r²SCAN predicts that β-AuTi₃ (Pm3̄n) has an electronic density of states near the Fermi level (within about 0.2 eV) of 0.897 states/eV per atom.

RPBE gives rhombohedral Ta₃Hf₂N₅ (R3̄m) an electronic density of states near the Fermi level (within about 0.2 eV) of 0.394 states/eV per atom.

PBEsol predicts that cubic CoFeNbSi (F4̄3m) (ε_[110] = +1.5%, uniaxial) has an electronic density of states near the Fermi level (within about 0.2 eV) of 0.318 states/eV per atom, an average band velocity magnitude at E_F of 2.552 10⁵ m/s, a DOS spin polarization near E_F of 83.97 %, a maximum spin magnetic moment on a single atom of 1.090 Bohr magnetons, an elastic strain energy of 1.816 meV atom⁻¹ and a longitudinal stress in uniaxial tension (+) or compression (−) of 3.374 GPa.

PBE gives hexagonal BiInS₂ (P6̄m2) (at p = 6 GPa) an electronic density of states near the Fermi level (within about 0.2 eV) of 0.274 states/eV per atom and an average band velocity magnitude at E_F of 4.338 10⁵ m/s.

LDA gives orthorhombic Ta₂SiGe (Pmmm) an electronic density of states near the Fermi level (within about 0.2 eV) of 0.403 states/eV per atom and an average band velocity magnitude at E_F of 8.276 10⁵ m/s.

PBEsol gives Ni6SiGe2 (P-6) (on the lattice of Pd6SiGe2) (remark: doubtful) an electronic density of states near the Fermi level (within about 0.2 eV) of 0.403 states/eV per atom.

r²SCAN predicts that rhombohedral AgNiCu₂ (R3m) has an electronic density of states near the Fermi level (within about 0.2 eV) of 0.513 states/eV per atom and an average band velocity magnitude at E_F of 5.666 10⁵ m/s.

r²SCAN predicts that monoclinic NbZr₂Ta₃N₃ (Cm) (ε_biax = +0.5% in the (001) plane) has an electronic density of states near the Fermi level (within about 0.2 eV) of 0.309 states/eV per atom, an elastic strain energy of 0.981 meV atom⁻¹ and a mean in-plane stress σ_∥ (positive = tensile) of 2.207 GPa.

r²SCAN gives ZrZn3 (Fm-3m) an electronic density of states near the Fermi level (within about 0.2 eV) of 0.300 states/eV per atom and an average band velocity magnitude at E_F of 5.765 10⁵ m/s.

PBE predicts that trigonal TiLaO₃ (P3m1) has an electronic density of states near the Fermi level (within about 0.2 eV) of 0.465 states/eV per atom, a DOS spin polarization near E_F of 98.89 % and a maximum spin magnetic moment on a single atom of 0.917 Bohr magnetons. Experimentally, TiLaO3 (Pnma) has an ordered moment of 0.45 μB (for Ti, 10 K, G-type antiferromagnet, powder neutron diffraction).

PBEsol gives Cu2CdZnO4 (Pm) an electronic density of states near the Fermi level (within about 0.2 eV) of 0.759 states/eV per atom.

r2SCAN+rVV10 gives orthorhombic GeSiSb₂Cl₂ (Pmm2) an electronic density of states near the Fermi level (within about 0.2 eV) of 0.351 states/eV per atom.